Calculated properties

optB88-vdW//rev-vdW-DF2 gives an overlayer of O atoms on the mixed Ni/Si termination of NiSi(010) (axes chosen so that b < a < c) (cell cross-section 1.16 nm^2) (remark: not checked against measurements; the surface itself rearranges; at best metastable in rev-vdW-DF2; may be far too high, as forms that rebuild the surface were set aside) an integral formation energy per adsorbate at 17.3 nm⁻², referred to gaseous O2 of -3.28 eV. one-shot HSE06 on r²SCAN+rVV10 orbitals and geometries predicts that a substrate-free ZrO2 film 6 cation layers thick, cut parallel to the (010) plane of the monoclinic P21/c crystal (with 2 adsorbed HF per face in a 27 Å² surface unit cell) (remark: not checked against measurements; sensitive to the arrangement of H; the k-mesh can miss a band edge) has an ionisation potential averaged over the two faces of 8.43 eV, an average electron affinity (EA) of the top and bottom surfaces of 2.94 eV and a computed energy gap (counting any surface states) of 5.49 eV. r²SCAN+rVV10//rev-vdW-DF2 predicts that the surface reaction CH3C_ads → CH3_ads + C_ads at the Al-terminated (110) surface of Al3Ti (remark: not checked against measurements) has a ΔE of reaction with adsorbates at infinite separation of 0.74 eV. r²SCAN+rVV10 gives SiF4 adsorbed on bare α-quartz SiO2(0001) with siloxane-bridge termination (adsorbed without dissociation, 0.70/nm²) a surface deformation energy of 0.00 eV, an adsorbate preparation energy of 0.00 eV, an interaction energy of adsorbate and substrate frozen in their adsorbed geometries of -0.28 eV, an adsorption energy contribution from nonlocal vdW correlation of -0.16 eV, a change in zero-point energy upon adsorption of 0.01 eV and a highest normal-mode wavenumber of the adsorbate in the harmonic approximation of 1025 cm⁻¹. PBEsol gives the band of the wag of OH2 bonded to Al (the lower in wavenumber of 2 such; one mode per cell) on AlN(0001) slab with its topmost Al atoms present as 75% Al–OH and 25% Al–H2O (supercell cross-section 1.0 nm²) (remark: not checked against measurements; the slab has an unscreened polarization field; rough, from few k-points) an in-plane IR intensity per cell (x + y) of 240 km/mol. PBEsol predicts that 2-atom Ir cluster on the TiN(111) surface terminated with a monolayer of F substituting for the next N layer (putative global minimum, including any reaction with the surface) (remark: the same calculation in r2SCAN+rVV10 missed its lab check; it reacts with the surface, and a lower structure may well be missing; an idealized termination) has a cluster binding energy per atom vs. separated adatoms on the surface (positive = bound) of 0.21 eV, an E_form per atom (vs. bulk metal) of 2.75 eV and an average binding energy per atom of the supported cluster, free-atom reference (positive = bound) of 5.62 eV. ωB97M-V//r²SCAN+rVV10 predicts that amorphous HfO2 with 6.7 F per nm², with adsorbed TiCl4 (adsorbed without dissociation, 0.84/nm²) (remark: not checked against measurements; one small patch, and a learned potential made the glass; the surface is metastable, as it has a lower form; a bond of the surface opens) has an adsorption energy E_ads (negative = exothermic) of -1.32 eV. transition-state theory on optB88-vdW//r²SCAN+rVV10 predicts that the reaction N-H* + MoCl5 → N-MoCl4* + HCl at a full inhibitor layer of benzoic acid (bound by PhCOOH + NH2* → C7H5O2* + NH3; 4.3 per nm²) on a-Si3N4 with 4.3 NH2/nm² and 4.3 NH/nm² (1.16 nm² surface unit cell, gas-phase pressure of 10 Pa) (remark: not checked against measurements; a higher saddle may lie on the way; an unconfirmed saddle; its edge-sharing tetrahedra may be unusually reactive; one patch of a glass that a learned potential made; the slab has a lower form; with estimated vibrations) has an Arrhenius activation energy of the reaction from the adsorbed state at 400 °C of 2.58 eV, a log10(k/s⁻¹) from the adsorbed state at 400 °C of -8.6 and a log10 of the reaction probability per surface collision at 400 °C of -20.1. PBE0-D3(BJ)//ωB97X-D3(BJ) gives electron-impact dissociative attachment of WFCl2 gas forming WFCl and Cl⁻ (remark: not checked against measurements; includes a large, rough spin-orbit shift; a ground state's spin is unsure) a reaction threshold energy from thermochemistry at 0 K of 0.95 eV. r2SCAN predicts that zinc- and silicon-codoped wurtzite GaN, with 16.7% and 16.7% of cation sites occupied, respectively ((0001) film, -2% biaxial strain, one Ga32Zn8Si8N48 SQS) (remark: not checked against measurements) has a v_L along c at constant D of 8.58 km s⁻¹. r2SCAN gives interstitial hydrogen (H_i) in trigonal vanadium nitride (V2N) (P-31m, No. 162) (another low-lying interstitial site, hydrogen adjacent to 6 vanadium and 2 nitrogen atoms, 1.96 Å from the nearest vanadium position in the perfect crystal) a Bader charge on H of -0.65 e and a V_Bader(H) of 4.3 Å³. r²SCAN+rVV10 predicts that a regular Si-N bond near the interface of nitrided SiO2 on 4H-SiC(11-20) (0.8 Å into the 4H-SiC from interface 1, total charge 0, reaction: among the atoms of Si-N + H2O, a step that breaks Si-O and O-H and forms Si-O, Si-O and N-H) (remark: one path at one site in one model; a more direct path may be much lower; not checked against measurements) has a transition-state energy relative to the isolated neutral site and gas-phase H2O of 1.63 eV. rev-vdW-DF2//r²SCAN+rVV10 predicts that the etch step *CuF + *F → CuF2(g) (the Cu is an adatom, and takes F from the terrace) on Cu(100) with 8.9×10¹⁴ F/cm² on its terrace (1.01 nm^2 surface supercell) (remark: not checked against measurements) has a reaction energy to the adsorbed products, before desorption of -0.66 eV. rev-vdW-DF2 predicts that NH3 adsorbed on Br-precovered Mo(110) with 3.6 Br atoms per nm² (cell cross-section 1.12 nm^2) (remark: this method missed its lab check on clean surfaces) has an E_ads (negative if bound) of -1.09 eV and a shift in adsorption energy vs. the clean surface (positive if weaker) of 0.03 eV. HSE06 on r²SCAN geometries predicts that a Zn atom (bonded to 4 O; 3.54 Å from the defect) at an O vacancy (charge +2; the missing O was bonded to 2 In and 1 Zn; nearest metals In at 2.0 Å, In at 2.1 Å, Zn at 2.3 Å, Ga at 3.1 Å and Zn at 3.2 Å) in low-density a-InGaZnO4 model with ρ = 5.24 g·cm⁻³ (remark: such values missed their lab check; a learned potential made the glass; includes a lasting rearrangement of the glass) has an electric quadrupole interaction constant C_Q(⁶⁷Zn) of 21.0 MHz. r2SCAN predicts that carbon-site chlorine neighboring interstitial hydrogen (Cl_C–H_i) in 4H-SiC (4H polytype, charge 0, Cs symmetry, local vibrational mode: the highest of 3, mainly a stretch of Si-H) has a v = 0 → 1 transition wavenumber in this mode's one-dimensional anharmonic potential of 2185 cm⁻¹, an anharmonic wavenumber of the first overtone of 4321 cm⁻¹, an anharmonic fundamental frequency with H replaced by D of 1575 cm⁻¹, an anharmonic H/D frequency ratio of 1.388 and a relative anharmonic correction to the harmonic frequency of -2.3 %. ωB97M-V//PBE0-D3(BJ) gives the gas-phase reaction AlCl3(NH3) → AlCl3 + NH3 (remark: this method missed its lab check) a DH_298 (bond dissociation enthalpy) of 154.6 kJ mol⁻¹, a free energy change ΔG for the reaction at 298 K, 1 bar of 114 kJ mol⁻¹, a free energy change ΔG for the reaction at 500 K, 1 bar of 85 kJ mol⁻¹ and a free energy change ΔG for the reaction at 700 K, 1 bar of 57 kJ mol⁻¹. PBE0-D3(BJ)//ωB97X-D3(BJ) gives the gas-phase dissociative ionization e⁻ + Nb(NtBu)H → NbH + NtBu⁺ (rearranged) + 2 e⁻ (remark: not checked against measurements) a reaction threshold energy from thermochemistry at 0 K of 11.15 eV. ωB97X-D3(BJ) predicts that gaseous WF2Cl3 (name: trichlorodifluorotungsten) has a Hirshfeld partial charge on tungsten of 0.70 e, a charge on each fluorine atom by Hirshfeld partitioning of -0.14 e, a lowest Hirshfeld (stockholder) charge at any one chlorine centre of -0.17 e, a most positive Cl net atomic charge by Hirshfeld partitioning of -0.06 e, a Hirshfeld spin density on W of 0.73 and a Hirshfeld spin density on each fluorine atom of 0.00. LC-ωPBE-D3(BJ)/SMD//B3LYP-D4 gives splitting of Si(OH)F2–CH3 (a cluster mimicking low-k organosilica) at the Si–C bond by HF2⁻ under aqueous conditions (3 extra explicit H2O, [etchant] = 1 M, associative pathway) (remark: this method missed its lab check; the change with temperature is unreliable; B3LYP-D4 and ωB97M-V disagree, so the saddle may be misplaced) a log10 k (Eyring, per bond, k in s⁻¹, 80 °C, 1 M etchant) of -8.3. PBE0-D3(BJ) predicts that the gas-phase reaction cyclo[CH(CH2CH3)CH2CH2CH2CH2CH2] → cyclo[CH(CH2CH3)CH2CH2CH2CHCH] + H2 (remark: not checked against measurements) has an enthalpy of reaction at 298 K of 133.4 kJ mol⁻¹ and an entropy of reaction at 298 K and 1 bar of 126 J/(mol K). r²SCAN+rVV10 predicts that a surface O atom (bonded to 2 Ga, and to Mo of the adsorbate; 0.1 Å above the adsorbate-free surface's top heavy atom) beside the adsorbed product of the step MoO2Cl2 → MoO2Cl* + Cl* on bare β-Ga2O3 (010) surface (adsorbed at an areal density of 0.73/nm²) (remark: the surface is metastable, as it has a lower form; the product may have lower forms) has a smallest bonded O–Ga distance of 1.90 Å, a distance from O to its farthest bonded Ga neighbor of 2.12 Å and a r(O_surf–Mo_ads) of 1.94 Å. LDA predicts that monoclinic ZrO2, space group P21/c, doped with calcium (3.12% of cation sites) and containing 1.56% compensating oxygen vacancies (in-plane lattice fixed to the polar phase's (001) plane at -2% biaxial strain, most stable orientation of this phase, one Zr31CaO63 special quasirandom structure) (remark: not checked against measurements) has a mean static dielectric constant at fixed strain of 18.3, a static ε^S_33 in the film frame, long axis along the normal and twofold axis in the plane of 15.6, an orientationally averaged ε_∞ of 5.26, a smallest principal component of the clamped static dielectric tensor of 15.5, an ε_2^S (static, ε_1^S ≤ ε_2^S ≤ ε_3^S, principal values) of 19.2 and a largest eigenvalue of the static dielectric tensor at fixed strain of 20.3. PBE0-D4//rev-vdW-DF2 gives the sublimation of solid VF5 to gaseous VF5 (chain structure, space group Pnma, 8 formula units per primitive cell) (remark: the same calculation in rev-vdW-DF2 missed its lab check on differences between like compounds) an E_sub (no ZPE or thermal corrections) of 37.9 kJ mol⁻¹, a sublimation enthalpy at 298 K from the static energy with a −2RT correction of 32.9 kJ mol⁻¹ and a van der Waals (D4) contribution to the static-lattice sublimation energy of 32.4 kJ mol⁻¹.